Simulation summary

At the r2SCAN meta-GGA level, an In atom (bonded to 6 O; 2.64 Å from the defect) at interstitial H (charge +1; as a hydroxyl; nearest metals Zn at 2.5 Å, In at 2.6 Å, In at 2.6 Å, In at 2.7 Å and Ga at 2.9 Å) in amorphous InGaZnO4 of low density (5.53 g/cm³) (remark: such values missed their lab check, which had only other elements; a learned potential made the glass) shows a quadrupole coupling C_Q of ¹¹⁵In of 93 MHz and a field-gradient asymmetry η of 0.09.